| Crystal | Symmetry | Case | Theory | Remark | Zr 3d XPS chemical shift vs. Zr on the Y site (q = +1) [eV] |
|---|---|---|---|---|---|
| cubic yttrium oxide | Ia3̄, no. 206 | Hf-Zr pair (Hf_Y–Zr_Y), charge 0, on the Y site with 6 O at 2.25 to 2.33 Å, atom: Zr with 5 O at 2.09 to 2.36 Å, part of the defect | HSE06 ΔSCF on r2SCAN geometries | such values missed their lab check, which had only other elements | -2.21 |